DFT results

Task: estimate the r²SCAN result for Sc6CuSb2 in P-62m.
Answer: Sb quadrupolar coupling magnitude 7.84 MHz and highest pure quadrupole resonance frequency of antimony 2.35 MHz

Task: estimate the r²SCAN result for La₂MgPt₃Zn₄ in P4̄m2.
Answer: Mg quadrupolar coupling magnitude 0.466 MHz and highest pure quadrupole resonance frequency of magnesium 0.140 MHz

Task: estimate the r²SCAN+rVV10 result for Cs2CuBr5 in I4mm.
Answer: Cu quadrupolar coupling magnitude 72.6 MHz and highest pure quadrupole resonance frequency of copper 36.3 MHz

Task: estimate the r²SCAN result for NiZnZr in P6̄2m.
Answer: Zn quadrupolar coupling magnitude 2.62 MHz and highest pure quadrupole resonance frequency of zinc 0.719 MHz

Task: estimate the r²SCAN+U result for CrMg₁₄NiO₁₆ in Pmmm.
Answer: Cr quadrupolar coupling magnitude 33.1 MHz and highest pure quadrupole resonance frequency of chromium 17.2 MHz

Task: estimate the r²SCAN result for VNiPd in Pmmm.
Answer: Pd quadrupolar coupling magnitude 68.9 MHz and highest pure quadrupole resonance frequency of palladium 18.7 MHz

Task: estimate the r²SCAN result for Ag₃AlBa₂Zn₄ in P4̄m2.
Answer: Al quadrupolar coupling magnitude 3.86 MHz and highest pure quadrupole resonance frequency of aluminum 1.16 MHz

Task: estimate the r²SCAN+rVV10 result for Mo₂O₁₁V₂ in R3̄m.
Answer: Mo quadrupolar coupling magnitude 2.09 MHz and highest pure quadrupole resonance frequency of molybdenum 0.627 MHz